First-principles data

[PBEsol, from the optical spectrum] TiSe (space group P63/mmc), wavelength: 633, thickness: 200: ħω_p (Drude) = 2.85 eV
[r2SCAN, from the optical spectrum] orthorhombic C2MoSc (space group No. 59), wavelength: 633, thickness: 10: ħω_p (Drude) = 1.93 eV
[r2SCAN, from the optical spectrum] PtGaAl (space group P4/nmm): ħω_p (Drude) = 7.60 eV
[r2SCAN, from the optical spectrum] tetragonal BaGa4 (space group No. 139): ħω_p (Drude) = 4.80 eV
[r2SCAN, from the optical spectrum] orthorhombic CaGaIn7 (space group No. 42): ħω_p (Drude) = 6.67 eV
[PBEsol, from the optical spectrum] Pd2GaAl (space group Fm-3m), wavelength: 633, thickness: 10: ħω_p (Drude) = 7.89 eV
[PBEsol, from the optical spectrum] tetragonal CaCu2NaSb4 (space group No. 99), wavelength: 633, thickness: 10: ħω_p (Drude) = 4.85 eV
[r2SCAN, from the optical spectrum] orthorhombic PtY2 (space group No. 62), wavelength: 633, thickness: 10: ħω_p (Drude) = 2.68 eV
[r2SCAN, from the optical spectrum] Li4H3 (space group R-3m): ħω_p (Drude) = 3.08 eV
[r2SCAN, from the optical spectrum] cubic MgPt2Zr (space group No. 225): ħω_p (Drude) = 6.60 eV
[r2SCAN+rVV10, from the optical spectrum] trigonal LiSe2Zr (space group No. 164): ħω_p (Drude) = 4.08 eV
[r2SCAN+rVV10, from the optical spectrum] orthorhombic Ac2SeSrTe2 (space group No. 71): ħω_p (Drude) = 4.21 eV
[r2SCAN, from the optical spectrum] ZrOsP (space group Pnma): ħω_p (Drude) = 3.00 eV
[r2SCAN, from the optical spectrum] Sc3CSb (space group Pm-3m): ħω_p (Drude) = 4.10 eV
[r2SCAN, from the optical spectrum] tetragonal InRuY2 (space group No. 123): ħω_p (Drude) = 4.39 eV
[r2SCAN+rVV10, from the optical spectrum] tetragonal AgO2Sr (space group No. 123): ħω_p (Drude) = 4.59 eV